DFT results

| compound | space group | system | functional | result |
|---|---|---|---|---|
| Cu | Fm-3m | Ar on Cu's site at the 1/2⟨110⟩ 60° dislocation, Burgers vector 1/2⟨110⟩, line along ⟨110⟩, glide plane (111), one defect per 7.6 Å of line | PBEsol | distance between Ar and its closest neighboring atom at the core 2.57 Å; Löwdin charge on Ar at the dislocation core 0.18 e; distance of the lowest-energy site from the dislocation core centre 3.5 Å; excess Voronoi volume of the lowest-energy site, evaluated in the undecorated dislocation core 5.9 % |
| Co | P63/mmc | Ar on Co's site at the basal ⟨a⟩ edge dislocation, Burgers vector 1/3⟨11-20⟩, line along ⟨1-100⟩, glide plane (0001), one defect per 8.7 Å of line | RPBE | distance between Ar and its closest neighboring atom at the core 2.51 Å; Löwdin charge on Ar at the dislocation core 0.22 e; Hirshfeld-projected atomic moment of argon at the dislocation core 0.03 μ_B; distance of the lowest-energy site from the dislocation core centre 3.2 Å; excess Voronoi volume of the lowest-energy site, evaluated in the undecorated dislocation core 6.3 % |